Compound  Space group  Case  Theory  Electron affinity [eV]
YScCTe  P63mc  (11-20)-oriented surface, 3.7 Å slab  DFT-PBEsol  2.7
ZrHgS2  C2/c  (100)-oriented surface, 9.3 Å slab  DFT-r2SCAN  5.1